Simulation summary

Ba2NiUO6 (#225) by Boltzmann equation in r2SCAN+U => relative contribution of phonon coherences to the lattice thermal conductivity at room temperature (BTE, r2SCAN+U) 8.00 %, mean fractional linewidth ⟨Γ/ω⟩ at room temperature from the r2SCAN+U phonon Boltzmann equation 2.50 %
MnFeO3 (#73) by Boltzmann equation in r2SCAN+U => relative contribution of phonon coherences to the lattice thermal conductivity at room temperature (BTE, r2SCAN+U) 9.74 %, mean fractional linewidth ⟨Γ/ω⟩ at room temperature from the r2SCAN+U phonon Boltzmann equation 2.16 %
double perovskite La2MnTiO6 by Boltzmann equation in r2SCAN+U => relative contribution of phonon coherences to the lattice thermal conductivity at room temperature (BTE, r2SCAN+U) 13.95 %, mean fractional linewidth ⟨Γ/ω⟩ at room temperature from the r2SCAN+U phonon Boltzmann equation 3.58 %
Cu3MgV4O14 (P1) by Boltzmann equation in r2SCAN+U => relative contribution of phonon coherences to the lattice thermal conductivity at room temperature (BTE, r2SCAN+U) 40.90 %, average frequency-normalised phonon broadening at room temperature at the r2SCAN+U level 5.1 %
SnVO4 (Cmmm) by Boltzmann equation in r2SCAN+U => relative contribution of phonon coherences to the lattice thermal conductivity at room temperature (BTE, r2SCAN+U) 1.93 %, mean fractional linewidth ⟨Γ/ω⟩ at room temperature from the r2SCAN+U phonon Boltzmann equation 1.69 %
TiVO3 (#161) by Boltzmann equation in r2SCAN+U => relative contribution of phonon coherences to the lattice thermal conductivity at room temperature (BTE, r2SCAN+U) 2.00 %, mean fractional linewidth ⟨Γ/ω⟩ at room temperature from the r2SCAN+U phonon Boltzmann equation 1.30 %
Sr3Ga2P4 (#15) by Boltzmann equation in r2SCAN+U => relative contribution of phonon coherences to the lattice thermal conductivity at room temperature (BTE, r2SCAN+U) 7.50 %, κL,max/κL,min at room temperature from the r²SCAN+U phonon BTE 1.29, smallest principal value of the lattice thermal conductivity tensor at room temperature from the Boltzmann transport equation with r²SCAN+U 1.98 W/m·K, mean fractional linewidth ⟨Γ/ω⟩ at room temperature from the r2SCAN+U phonon Boltzmann equation 1.69 %, r2SCAN+U BTE lattice thermal conductivity κ_lat at room temperature, averaged over x, y and z 2.33 W/m·K
CuCrO2 (#166) by Boltzmann equation in r2SCAN+U => relative contribution of phonon coherences to the lattice thermal conductivity at room temperature (BTE, r2SCAN+U) 0.22 %, mean fractional linewidth ⟨Γ/ω⟩ at room temperature from the r2SCAN+U phonon Boltzmann equation 0.89 %
olivine MnFeSiO4 by Boltzmann equation in r2SCAN+U => relative contribution of phonon coherences to the lattice thermal conductivity at room temperature (BTE, r2SCAN+U) 13.68 %, average frequency-normalised phonon broadening at room temperature at the r2SCAN+U level 3.2 %
AlCrCl6 (C2) by Boltzmann equation in r2SCAN+U+rVV10 => relative contribution of phonon coherences to the lattice thermal conductivity at room temperature (BTE, r2SCAN+U) 1.96 %, average frequency-normalised phonon broadening at room temperature at the r2SCAN+U level 1.1 %
CuZnW2O8 (#1) by Boltzmann equation in r2SCAN+U => relative contribution of phonon coherences to the lattice thermal conductivity at room temperature (BTE, r2SCAN+U) 8.42 %, mean fractional linewidth ⟨Γ/ω⟩ at room temperature from the r2SCAN+U phonon Boltzmann equation 2.36 %
Ca2Cu3O5 (Cmmm) by Boltzmann equation in r2SCAN+U => relative contribution of phonon coherences to the lattice thermal conductivity at room temperature (BTE, r2SCAN+U) 11.79 %, average frequency-normalised phonon broadening at room temperature at the r2SCAN+U level 3.6 %